{"compound": "intermetallic MnIr2 (311)", "space_group": "No. 65", "system": "slab: large", "method": "r²SCAN", "ΔE_O* (r2SCAN) [eV]": -0.30, "DFT-r2SCAN CO adsorption energy [eV]": -2.24, "atomic oxygen adsorption energy minus CO adsorption energy from the r²SCAN meta-GGA [eV]": 1.945}
{"compound": "Y2CdIn", "space_group": "Fm-3m", "system": "(110) surface, slab: large", "method": "r²SCAN", "ΔE_O* (r2SCAN) [eV]": -2.982}
{"compound": "iron boride Fe5B2", "space_group": "No. 65", "system": "(111) face", "method": "r²SCAN", "ΔE_O* (r2SCAN) [eV]": -1.11, "ΔE_N* (r2SCAN) [eV]": -0.97, "E_ads(N) − E_ads(O) (r2SCAN) [eV]": 0.137}
{"compound": "zirconium platinum silicide Zr2PtSi2", "space_group": "No. 12", "system": "(20-1) face, slab: large", "method": "r²SCAN", "ΔE_O* (r2SCAN) [eV]": -2.347}
{"compound": "Hf2NbGe2", "space_group": "P4/mbm", "system": "(211) surface", "method": "r²SCAN", "ΔE_O* (r2SCAN) [eV]": -3.30}
{"compound": "Ta2CAs (0001)", "space_group": "No. 194", "method": "r²SCAN", "ΔE_O* (r2SCAN) [eV]": -2.189}
{"compound": "intermetallic Mn2Pd5Au5 (31-3)", "space_group": "No. 12", "system": "slab: large", "method": "r²SCAN", "ΔE_O* (r2SCAN) [eV]": 1.22}
{"compound": "intermetallic CaPd5 (10-10)", "space_group": "No. 191", "method": "r²SCAN", "ΔE_O* (r2SCAN) [eV]": -0.15, "DFT-r2SCAN CO adsorption energy [eV]": -1.91, "atomic oxygen adsorption energy minus CO adsorption energy from the r²SCAN meta-GGA [eV]": 1.754}
{"compound": "magnesium platinum arsenide MgPt5As", "space_group": "No. 123", "system": "(001) face", "method": "r²SCAN", "ΔE_O* (r2SCAN) [eV]": 1.725, "DFT-r2SCAN OOH adsorption energy [eV]": 3.99, "atomic oxygen adsorption energy minus OOH adsorption energy from the r²SCAN meta-GGA [eV]": -2.26}
{"compound": "rubidium titanium selenide RbTiSe2", "space_group": "No. 15", "system": "(010) face", "method": "r²SCAN", "ΔE_O* (r2SCAN) [eV]": -0.713, "DFT-r2SCAN OOH adsorption energy [eV]": 2.48, "atomic oxygen adsorption energy minus OOH adsorption energy from the r²SCAN meta-GGA [eV]": -3.20}
{"compound": "Ti2MoIn", "space_group": "P4/mmm", "system": "(001) surface", "method": "r²SCAN", "ΔE_O* (r2SCAN) [eV]": -2.744}
{"compound": "palladium tin antimonide Pd7SnSb2", "space_group": "No. 11", "system": "(010) face, slab: large", "method": "r²SCAN", "ΔE_O* (r2SCAN) [eV]": 1.366, "DFT-r2SCAN OOH adsorption energy [eV]": 3.68, "atomic oxygen adsorption energy minus OOH adsorption energy from the r²SCAN meta-GGA [eV]": -2.32}
{"compound": "intermetallic ReRh2Pt (102)", "space_group": "No. 123", "system": "slab: large", "method": "r²SCAN", "ΔE_O* (r2SCAN) [eV]": -0.88, "DFT-r2SCAN CO adsorption energy [eV]": -2.09, "atomic oxygen adsorption energy minus CO adsorption energy from the r²SCAN meta-GGA [eV]": 1.211}
{"compound": "Nb4W2Mo3", "space_group": "I4/mmm", "system": "slab: large", "method": "r²SCAN", "remark": "−2.46 eV on another face", "ΔE_O* (r2SCAN) [eV]": -2.17}
{"compound": "erbium rhodium boride Er2Rh9B6", "space_group": "No. 191", "system": "(10-10) face", "method": "r²SCAN", "ΔE_O* (r2SCAN) [eV]": -2.25, "ΔE_C* (r2SCAN) [eV]": 1.38, "E_ads(C) − E_ads(O) (r2SCAN) [eV]": 3.631}
{"compound": "gallium hafnium nitride GaHf3N2", "space_group": "No. 194", "system": "(10-10) face", "method": "r²SCAN", "ΔE_O* (r2SCAN) [eV]": -2.42}
{"compound": "intermetallic YNiIn2 (010)", "space_group": "No. 63", "method": "r²SCAN", "ΔE_O* (r2SCAN) [eV]": -1.774}
{"compound": "MnCo4", "space_group": "I4/m", "system": "(121) surface", "method": "r²SCAN", "ΔE_O* (r2SCAN) [eV]": -0.622}
{"compound": "Fe3GeTe2 (0001)", "space_group": "No. 194", "method": "r²SCAN", "ΔE_O* (r2SCAN) [eV]": 1.776}
{"compound": "intermetallic Y2ZrPd3Al3 (100)", "space_group": "No. 38", "system": "slab: large", "method": "r²SCAN", "ΔE_O* (r2SCAN) [eV]": -3.657}
{"compound": "intermetallic YMgCo2Ni2 (011)", "space_group": "No. 44", "method": "r²SCAN", "ΔE_O* (r2SCAN) [eV]": -1.576}
{"compound": "intermetallic BaAg2Al3 (10-10)", "space_group": "No. 191", "method": "r²SCAN", "ΔE_O* (r2SCAN) [eV]": -2.141}
{"compound": "iron nickel boride Fe2NiB", "space_group": "No. 62", "system": "(101) face", "method": "r²SCAN", "ΔE_O* (r2SCAN) [eV]": -1.386}
{"compound": "titanium tungsten boride TiW3B4", "space_group": "No. 25", "system": "(111) face, slab: large", "method": "r²SCAN", "ΔE_O* (r2SCAN) [eV]": -1.552}